Calculated properties

| compound | symmetry | expt. | theory | result |
|---|---|---|---|---|
| FeCo$_2$Ni$_3$ | P4mm, tetragonal | - | MACE-MPA-0 (machine-learned potential) | cell volume per atom 11.1 Å3/atom |
| cubic BaTiO$_3$ | Pm$\bar{3}$m, cubic | band gap 3.41 eV (thermal gap from high-temperature equilibrium conductivity (above 600 C), conductivity minimum vs PO2) | GW (G0W0@PBEsol) | computed E$_g$ 3.15 eV |